Calculated properties

DFT (r2SCAN) predicts that Ho2Ni2Al in Immm has an elastic constant (C11) of 167 GPa, an elastic constant (C12) of 68.8 GPa, an elastic constant (C13) of 84.3 GPa, an elastic constant (C22) of 172 GPa, an elastic constant (C23) of 58.1 GPa and an elastic constant (C33) of 145 GPa. r2SCAN shifted to the HSE06 gap predicts that Zn4V2O9 in P-3c1 has a refractive index at long wavelengths of 2.39, an electronic permittivity of 5.71, a refractive index at 589 nm of 2.54, a birefringence at long wavelengths of 0.168, a birefringence at 589 nm of 0.206 and a Abbe number of 11. r2SCAN+SOC predicts that C16H16N2O3 in P-1 has a valence spin splitting of 0.00 meV, a valence spin splitting coefficient α of 0.00 eV Å, a conduction spin splitting of 0.00 meV and a conduction spin splitting coefficient α of 0.00 eV Å. r2SCAN+U gives KSr2PuBr8 in P2/m a band centre from the valence band top (filled shells, Br 4p) of -1.73 eV. DFT (r2SCAN) gives RbGdTe2O8 in C2/c a nearest neighbours (Te–O) of 1.84 Å, a nearest neighbours (Gd–O) of 2.22 Å and a nearest neighbours (Rb–O) of 2.84 Å. DFT (r2SCAN) gives AuSn4Sb in Cmcm an electrons per atom (filled shells, Au 5d) of 9.6, a band centre from the Fermi level (filled shells, Au 5d) of -4.90 eV, an electrons per atom (filled shells, Sn 5s) of 1.6, a band centre from the Fermi level (filled shells, Sn 5s) of -7.03 eV, an electrons per atom (filled shells, Sn 5p) of 2.5 and a band centre from the Fermi level (filled shells, Sn 5p) of -3.27 eV. DFT (r2SCAN) gives TbCoSi3 in I4mm a mean interband ε2 from 800 to 2500 nm of 30. DFT (r2SCAN) gives FePt6Au in P4/mmm a theoretical band gap with spin-orbit coupling of 0.00 eV. DFT (r2SCAN) predicts that TlAmMo2O8 in P4/nnc has a site moments (Am) of 5.51 μB. r2SCAN+rVV10 gives CaLa2N in R-3m a magnetic moment of 0.00 μB/atom. DFT (r2SCAN) gives EuOF in R-3m a gap slope with pressure of 6.3 meV/GPa, a theoretical gap slope with log volume of -0.81 eV, a theoretical least direct gap slope with log volume of -0.81 eV, a log moment slope with log volume of 0.13 and a hydrostatic bulk modulus of 129 GPa. r2SCAN+U+rVV10 gives In3Cr2Br9 in P3m1 an other spins edge below the valence band top of 0.09 eV and an other spins edge above the conduction band bottom of 0.08 eV. DFT (r2SCAN) gives SrNiPt2Ga4 in R-3m an interband ε2 (0.5 eV) of 48, an interband ε2 (0.75 eV) of 51, an interband ε2 (1 eV) of 30, an interband ε2 (1.25 eV) of 19, an interband ε2 (1.5 eV) of 15 and an interband ε2 (2 eV) of 15. DFT (r2SCAN) gives SrPd2Al8 in C2/m a field gradient Vzz (Sr) of 2.56 ×10²¹ V/m², a field gradient's asymmetry (Sr) of 0.09, a quadrupole coupling size (Sr) of 18.9 MHz, a highest NQR line (Sr) of 3.14 MHz, a field gradient Vzz (Pd) of 3.09 ×10²¹ V/m² and a field gradient's asymmetry (Pd) of 0.74. r2SCAN+rVV10 predicts that ferrielectric CIPS has a gap slope with pressure of 67.4 meV/GPa, a theoretical gap slope with log volume of -1.84 eV, a theoretical least direct gap slope with log volume of -1.86 eV and a hydrostatic bulk modulus of 27.3 GPa. r2SCAN+rVV10 gives C7H6N4Zn in C2/c an electrons per atom (filled shells, H 1s) of 0.7 and a band centre from the valence band top (filled shells, H 1s) of -6.03 eV. GW (G₀W₀@r2SCAN) predicts that kyanite (Al2SiO5) in P-1 has a theoretical least direct gap of 9.46 eV, a quasiparticle weight at valence top of 0.82 and a quasiparticle weight at conduction bottom of 0.86. In the lab, it shows a band gap of 9.4 eV (kyanite, 300 K, normal-incidence specular reflectance). DFT (r2SCAN) gives Pb2YSbO6 in Fm-3m a highest NQR line (O) of 0.851 MHz. r2SCAN+rVV10 gives Ba2AlSnSe5 in Cmc2_1 a plasma frequency of 1.64 eV, a rms Fermi velocity of 2.53 ×10⁵ m/s, a resistivity times mean free path of 50.2 ×10⁻¹⁶ Ω m², a lowest plasma frequency of 1.34 eV, a highest plasma frequency of 1.98 eV and a resistivity times mean free path along best axis of 35.4 ×10⁻¹⁶ Ω m². DFT (r2SCAN) gives Ti3SnO in Cmcm a states at the Fermi level of 0.69 per eV per atom. DFT (r2SCAN) predicts that CaInGa4 in P6/mmm has an interband ε2 (0.5 eV) of 120, an interband ε2 (0.75 eV) of 82, an interband ε2 (1 eV) of 80, an interband ε2 (1.25 eV) of 47, an interband ε2 (1.5 eV) of 55 and an interband ε2 (2 eV) of 31. DFT (r2SCAN) predicts that Ca2Pt3GaAl4 in P-4m2 has a mean Bader charge (Ca) of 1.43 e, a mean Bader charge (Pt) of -2.96 e, a mean Bader charge (Ga) of -0.87 e and a mean Bader charge (Al) of 1.73 e. DFT (r2SCAN) gives TbCoSi in P4/nmm a states at the Fermi level per eV per atom of its element (Tb 5d) of 0.49, a states at the Fermi level per eV per atom of its element (Co 3d) of 0.41 and a states at the Fermi level per eV per atom of its element (Si 3p) of 0.24. r2SCAN+rVV10 gives Tl2Cu3(AsF6)F6 in R-3m a sizes of spin moments (with spin-orbit coupling, Cu) of 0.54 μB and a net spin moment (with spin-orbit coupling) of 2.00 μB per formula unit.